AuCuIn2Te4 (I-4, #82) by BEEF-vdW -> frequency of the lowest Γ-point optical mode (negative values denote imaginary frequencies) 23.55 cm^-1
InAl5As4Bi2 (P3m1, #156) by HSE (remark: doubtful: it includes the strain energy of another functional's geometry) -> heat of formation -0.32 eV per atom
PdInAgCu (P4mm), on the lattice of PdAuAgCu by MS-PBEl -> D(E) averaged from about 0.2 eV below to about 0.2 eV above EF 0.364 states/eV per atom
Zr8AgAuIn2 (C2/m) by GGA-PBEsol -> frequency of the lowest Γ-point optical mode (negative values denote imaginary frequencies) 72.83 cm^-1
FeNbO4 (Pnc2, #30) by BLYP+U (remark: not the ground state) -> net spin moment 0.83 μB per atom
RhPt2Al4 (R-3m) by SevenNet-l3i5 (machine-learned potential) (remark: without LO-TO splitting) -> ω_max(Γ) 316 cm^-1
MgPb3Sn2S6 (P3m1) by HSE -> volume 24.4 Å³ per atom
ZnGeSe2 (P3m1, #156) by LDA -> calculated minimum direct energy gap 1.209 eV
Bi4S3O4 (Amm2) by optB86b-vdW -> calculated band gap 1.18 eV
Rb2ScInI2Br4 (P-1, #2) by r²SCAN -> static dielectric constant 13.4
Be3Mg3S5Te (P3m1, #156) by SCAN+rVV10 -> calculated minimum direct energy gap 2.267 eV
Y3CuSnS7 (P63, #173), biaxially strained by +2% in the (0001) plane by GGA-PBEsol -> static dielectric constant 17.9
FeInF6 (R-3, #148) by HSE (remark: not the ground state) -> heat of formation -2.67 eV per atom
CsCdAs (P4/nmm, #129) by TPSSh -> calculated minimum direct energy gap 0.893 eV
Sr2Ru4Si3Ge (Amm2, #38), pressure: 5 GPa by r²SCAN -> a-axis lattice constant 5.969 Å, b 5.966 Å, c 9.863 Å, crystallographic density Dx 6.963 g/cm3, nearest-neighbor distance averaged over all atoms 2.533 Å, smallest first-neighbour distance of ruthenium 2.346 Å
Pd2In3 (P-3m1, #164), +2.4% [0001] uniaxial strain, lateral dimensions fixed by r²SCAN (remark: doubtful: the k-mesh, or the interpolation on it, may be too coarse; without LO-TO splitting) -> ω_max(Γ) 165 cm^-1
Al2TeSe4 (I4/m) by PET-OMat-S (machine-learned potential) -> volume 28.6 Å³ per atom
BaCaPd2O6 (Amm2, #38) by LDA (remark: doubtful) -> average electron effective mass 1.38 m_e
Cs2POF5 (I4mm, #107) by GW (G0W0 from HSE06) -> calculated minimum direct energy gap 8.317 eV
CsK2BiF6 (R3), at 1.5 GPa by r²SCAN (remark: without LO-TO splitting) -> ω_max(Γ) 433 cm^-1
ZnNbF6 (P312, #149) by MS-PBEl (remark: doubtful: a missing or small moment may come from starting with too little spin, or none) -> heat of formation -2.52 eV per atom
ZnCdAt4 (P2221, #17) by optB88-vdW -> heat of formation -0.63 eV per atom
Cd4Pb2SSe5 (P3m1, #156), lattice fixed to that of Cd4Hg2SSe5 by r²SCAN -> calculated minimum direct energy gap 1.532 eV
Na2CaHfTe4 (P2/m, #10), biaxially strained by -1.6% in the (001) plane by GGA-PBEsol -> volume 29.1 Å³ per atom